Simulation summary

N dangling bond (backed by two Si) near the interface of SiO2 on Si3N4 (model 2), at a depth of 1.2 Å in amorphous Si₃N₄ from interface 2 | HSE (remark: one site in one model; this method missed its lab check) | isotropic N-14 hyperfine coupling constant of the atom with the largest spin density, charge state 0 24.2 MHz
N-Ga2Al dangling bond near the polar Al₀.₂₅Ga₀.₇₅N/Si₃N₄ interfaces, interface 2 (Si₃N₄ on N-polar Al₀.₂₅Ga₀.₇₅N(0001̄)), 1.1 Å into the Al₀.₂₅Ga₀.₇₅N | HSE (remark: one site in one model; this method missed its lab check) | isotropic N-14 hyperfine coupling constant of the atom with the largest spin density, charge state 0 31.8 MHz